First-principles data

* wurtzite GaN (P63mc), Cd on Ga's site next to a vacancy of N, charge +1, spin 1/2, about Cs symmetry, nucleus: Ga with 3 N at 1.89 to 1.90 Å, 3.18 Å from the atom with the most spin, mean of 2 alike: DD-PBE0 on HSE06 geometries (remark: this charge is never the stable one; the isotropic part lacks core polarization) ⁶⁹Ga isotropic hyperfine coupling 55.1 MHz, dipolar hyperfine coupling T(⁶⁹Ga) (A∥ = A$_{iso}$ + 2T) 28.0 MHz